Computed values

- H interstitial near the amorphous Y2O3/amorphous SiO2 interface, depth of 3.8 Å in amorphous Y2O3 from interface 1, 1 O neighbor(s) in charge state +2, 3 Y neighbor(s) in charge state -1: DFT-r2SCAN (remark: one site in one model; its depth differs with its charge; the same calculation in HSE06 missed its lab check) ε(+1/-1) − E_VBM, a-Y2O3 2.35 eV